Simulation summary

- Ba2 Lu1 O4 (I4/mmm), (101) surface, outermost layer O, subsurface Ba and, on the other side, outermost layer Ba, subsurface O: r²SCAN γ_avg 0.85 J/m², average of the principal surface stresses (mean of both faces, tension positive) -0.4 N/m
- MoNiP8 (P-31c), (0001) surface, ending in Ni over P and, on the other side, ending in P over 3 P: r²SCAN γ_avg 1.05 J/m², average of the principal surface stresses (mean of both faces, tension positive) 2.1 N/m
- As4 Hf2 Pd4 Ti1 (Pm), (100) surface, outermost layer a half layer of Ti, subsurface Pd: r²SCAN γ_avg 1.06 J/m², average of the principal surface stresses (mean of both faces, tension positive) -0.6 N/m
- Ag2 Al7 Ca2 Sr1 (R3̄m), (0001) surface, outermost layer Al, subsurface Ca and, on the other side, outermost layer Ca, subsurface 3 Al: r²SCAN γ_avg 1.08 J/m², average of the principal surface stresses (mean of both faces, tension positive) 1.2 N/m
- As4 Ba2 Fe2 O1 Ti2 (I4/mmm), (001) surface, outermost layer a half layer of Ba, subsurface As and Ti₂O and, on the other side, outermost layer a half layer of Ba, subsurface As and 2 Fe: r²SCAN γ_avg 0.65 J/m², average of the principal surface stresses (mean of both faces, tension positive) -0.1 N/m
- Ge1 Mn1 Ru2 (Fm3̄m), (111) surface, outermost layer Ge, subsurface Ru and, on the other side, outermost layer Ru, subsurface Mn: r²SCAN γ_avg 2.65 J/m², average of the principal surface stresses (mean of both faces, tension positive) 1.3 N/m
- F6 Ir1 Ni1 (P3̄1c), (0001) surface, outermost layer Ni, subsurface 3 F and, on the other side, outermost layer 3 F, subsurface Ir: r²SCAN γ_avg 0.80 J/m², average of the principal surface stresses (mean of both faces, tension positive) -2.4 N/m
- Fe7Co (Immm), (011) surface, ending in Fe over Co and, on the other side, ending in Fe over Fe, Fe, Fe, Fe, Fe and Co: r²SCAN γ_avg 2.63 J/m², average of the principal surface stresses (mean of both faces, tension positive) 2.0 N/m
- Nb4 Ti1 (Fmmm), (001) surface, outermost layer Ti, subsurface Nb and, on the other side, outermost layer Nb, subsurface Nb, Nb and Nb: r²SCAN γ_avg 2.07 J/m², average of the principal surface stresses (mean of both faces, tension positive) 0.9 N/m
- Zr4AlC3 (P63/mmc), (0001) surface, ending in Al over Zr and, on the other side, ending in Zr over C: r²SCAN γ_avg 1.93 J/m², average of the principal surface stresses (mean of both faces, tension positive) 1.7 N/m
- Mn2Ni3Pt3 (Pmmm), (010) surface, ending in Mn2NiPt over Ni2Pt2 and, on the other side, ending in Ni2Pt2 over Mn2NiPt: r²SCAN γ_avg 2.23 J/m², average of the principal surface stresses (mean of both faces, tension positive) 1.6 N/m
- zirconium dodecaboride (Fm3̄m), (110) surface, outermost layer 5 B, subsurface 5 B and, on the other side, outermost layer ZrB₂, subsurface 5 B: r²SCAN γ_avg 2.87 J/m², average of the principal surface stresses (mean of both faces, tension positive) 1.6 N/m